formula; space group; case; method; remark; surface energy [J/m2]
FePt2Au; P4/mmm; (110) surface, 3.9 Å film; PBEsol; -; 2.07
Si2CGe; Fmm2; (100) surface, 7.0 Å film; PBEsol; -; 1.16
Ba3IrO7; P4/mbm; (100) surface, 3.9 Å film; PBEsol; -; 0.51
(001) V4AgTe8 surface; F-43m; 10.9 Å thick film; r²SCAN; -; 0.31
LuPtAl; Pnma; (010) surface, 8.7 Å film; r²SCAN+SOC; doubtful: it includes the strain energy of another functional's geometry; 1.70
Mg4RhPd2Au; R-3m; (11-20) surface, 11.1 Å film; PET-OMat-S (machine-learned potential); -; 1.04
(001) CuGaOS surface; P2_1/c; 14.7 Å thick film; r²SCAN+SOC; doubtful: it includes the strain energy of another functional's geometry; 0.69
(010) WAlO4 surface; Cmmm; 13.3 Å thick film; PET-OMat-S (machine-learned potential); -; 0.73
(110) AlAs surface; -; 16.1 Å thick film; PBEsol+D3(BJ); doubtful: it includes the strain energy of another functional's geometry; 1.08
(11-20) Sr2P surface; R-3m; 8.9 Å thick film; PBEsol; -; 0.60
CaAuAl2; Cmcm; (001) surface, 3.5 Å film; PET-MAD-S 1.6 (machine-learned potential); -; 1.34
(10-10) V2WB6 surface; P6/mmm; 18.1 Å thick film; PBEsol; -; 2.89
CdZn4S2Te3; Cm; (010) surface, 8.3 Å film; Stillinger-Weber (force field); -; 0.80
YbPdZn; Pnma; (001) surface, 11.7 Å film; N12; doubtful: it includes the strain energy of another functional's geometry; 1.15
(11-20) SrAl2As2 surface; P6_3/mmc; 6.0 Å thick film; vdW-DF2; doubtful: it includes the strain energy of another functional's geometry; 0.81
Ra2LuMoO6; Fm-3m; (110) surface, 8.9 Å film; r²SCAN; -; 1.31